First-principles data

## gas-phase dissociation TaCl4(dmae)⁺ → TaCl4 + dmae⁺ (rearranged), dmae: 2-dimethylaminoethoxo
ωB97M-V//ωB97X-D3(BJ) results
remark: not checked against measurements
dissociation energy at 0 K: 0.22 eV

## crystalline Si(001) with a nitrided SiO₂ overlayer, O atom (bonded to 2 Si at 1.62 Å with an angle of 131°; 3.5 Å from the defect's centre; 2.0 Å into the amorphous SiO2 from the interface) at a Si dangling bond (backed by three Si) with added Cl (charge 0; 0.4 Å into the Si from the interface) in a stack
HSE06 ΔSCF results
remark: atoms' shifts narrowly missed their lab check; one small model of the interface
core-level O 1s binding-energy shift (relative to the same atom without the defect): -0.14 eV

## formation of SiCH₃* and an adsorbed fluorine atom from SiFCH₃* on silicon-terminated C49-type TiSi₂(021) (Miller indices for a < c < b)
rev-vdW-DF2 results
remark: this method missed its lab check
activation barrier from the adsorbed reactant: 0.57 eV

## gas-phase oxidative addition WCp2 + GeH4 → WH(GeH3)Cp2
PW6B95-D3(BJ)//ωB97X-D3(BJ) results
remark: the same calculation in ωB97M-V missed its lab check on activation energies; strong spin-orbit coupling is left out
activation enthalpy at 298 K (from separated reactants, triplet path): 36.5 kJ/mol

## amorphous Ta3N5, one H2 molecule, at one cell's bottleneck, in a ring of 4 Ta and 4 N atoms, centred 1.9 Å from the nearest atom of the undisturbed glass, closest contact H to N 1.90 Å
r2SCAN+rVV10 results
remark: not checked against measurements; a learned potential made the glass; bonds of the glass change; for the intact gas, which may also react with the glass
barrier to permeation (highest point of the easiest path through the glass, relative to the free gas): 1.53 eV
barrier to diffusion (highest point of the easiest path through the glass, relative to the lowest site): 1.65 eV
zero-point correction to the barrier to permeation: 0.19 eV

## amorphous In-Zn oxide (In:Zn = 1:2), Zn atom (bonded to 4 O; 3.80 Å from the defect) (the higher in coupling of 2 such) at an O vacancy holding one H (charge +1; as H on metal; the missing O was bonded to 2 In and 2 Zn; nearest metals Zn at 1.9 Å, In at 2.0 Å, Zn at 2.3 Å, In at 2.4 Å and Zn at 3.3 Å)
r²SCAN results
remark: such values missed their lab check; a learned potential made the glass
quadrupole coupling C_Q of ⁶⁷Zn: 29.6 MHz
field-gradient asymmetry η: 0.36

## P21/c Hf₀.₂₅Zr₀.₇₅O₂ with 6.25% of the cations replaced by Gd, charge-balanced by O vacancies at 1.56% site concentration, stress-free, one quasi-random Zr23Hf7Gd2O63 cell
r2SCAN+rVV10 results
remark: not checked against measurements
shortest edge of the pseudocubic cell: 5.165 Å
middle edge of the pseudocubic cell: 5.223 Å
longest edge of the pseudocubic cell: 5.325 Å

## third transition state in the aqueous cleavage of the Si-H bond of SiF3-H by F⁻ with NH4⁺, 3 further explicit waters, etchant at 1 mol/L, its parts already together, associative path; at this point: Si-H breaks and 3 H transfers
B3LYP-D4/C-PCM results
Si-H distance (bond to the leaving group): 1.647 Å
magnitude of the imaginary frequency: 801 cm-1

## O-enriched TiN(001)/monoclinic ZrO₂(010)/TiN(001) heterostructure (O excess of 5.5 nm⁻²), N atom (bonded to 6 Ti at 2.10 to 2.20 Å; 2.9 Å from the defect's centre; 4.3 Å into the electrode from the electrode's other outer plane) at O on N's site (4.3 Å into the electrode from the electrode's outer plane) in a stack
r2SCAN ΔSCF results
remark: atoms' shifts narrowly missed their lab check; one small model of the interface
core-level N 1s binding-energy shift (relative to the same atom without the defect): -0.05 eV

## α-cristobalite SiO₂(101) surface with 4.9 single silanol groups per nm², those unreacted O-H bonds that were held in place (4 per cell) around the step O-Ru(EtCp)* + N2H4 → O-Ru(NHNH2)* + EtCpH (earlier: Ru(EtCp)(dmpd) binds at O-H and loses dmpd as Hdmpd; dmpd = 2,4-dimethylpentadienyl), 1.6 nm² cell
finite-field PBEsol results
remark: not checked against measurements; another conformer than in r2SCAN+rVV10; each bond is taken as a local mode
summed infrared intensity of their stretches (before the step, field normal to the surface): 14 km/mol

## Mo(211) surface carrying 2.1 adsorbed bromine atoms per nm², with no termination before adsorption, 0.97 nm² cell
r2SCAN+rVV10 results
remark: its electronic state is in doubt; r2SCAN+rVV10's magnetism here may be an artefact
number of broken back bonds in the cell: 0

## Si(100)-(2×1):H (one H per dimer atom), reaction Si-H* + Ta(NtBu)(NEt2)3 → Si-Ta(NtBu)(NEt2)2* + HNEt2 (ligand exchange on a hydrogen-ended surface), 1.18 nm² cell
rev-vdW-DF2//r2SCAN+rVV10 results
remark: not checked against measurements
adsorption energy before reaction (negative if bound): -0.97 eV
reaction energy (from the separated reactants to the separated products): -0.07 eV
reaction energy (from the separated reactants to the separated products, at the best site found): -0.48 eV
reaction energy (from the separated reactants to the adsorbed products, before desorption): -0.50 eV
desorption energy of the gaseous product: 0.43 eV

## C-type Sc₂O₃, Pt atom occupying a Sc lattice site (PtSc), on the 24d site with 6 O neighbours at a mean 2.12 Å
DD-RSH-CAM results
remark: spin-orbit coupling matters here, and is left out; less sure for a partly filled d or f shell; the host's gap may be too wide
transition level above valence band (+2/+1): 1.41 eV
transition level below conduction band (+2/+1): 5.87 eV
transition level above valence band (+1/0): 3.30 eV
transition level below conduction band (+1/0): 3.97 eV
transition level above valence band (0/-1): 3.65 eV
transition level below conduction band (0/-1): 3.63 eV

## gaseous Si(OSiH3), name: (siloxo)silicon
binary-encounter-Bethe (BEB) theory on G0W0 levels//ωB97X-D3(BJ) results
remark: not checked against measurements
total electron-impact ionization cross section at 50 eV: 9.37 Å²
total electron-impact ionization cross section at 70 eV: 9.53 Å²
total electron-impact ionization cross section at 100 eV: 8.98 Å²
total electron-impact ionization cross section at 200 eV: 6.83 Å²
total electron-impact ionization cross section at 500 eV: 3.89 Å²
total electron-impact ionization cross section at 1000 eV: 2.32 Å²

## θ-Al2O3 [C2/m], Si on Al's site next to Si on Al's site, charge -1, spin 1/2, on the Al site with 4 O at a mean 1.77 Å and the Al site with 6 O at a mean 1.93 Å, about Cs symmetry, nucleus: Al with 6 O at 1.82 to 2.05 Å, 4.78 Å from the atom with the most spin
r2SCAN on HSE06 geometries results
remark: this charge is never the stable one; the isotropic part lacks core polarization
isotropic ²⁷Al hyperfine coupling a: 37.2 MHz
axial ²⁷Al hyperfine coupling b (A∥ = a + 2b): 1.82 MHz

## gas-phase dissociative electron attachment e⁻ + P(NH2)(NHtBu)2 → P(NH2)(NHtBu) + NHtBu⁻
ωB97M-V//ωB97X-D3(BJ) results
remark: not checked against measurements
thermochemical threshold energy at 0 K: 2.54 eV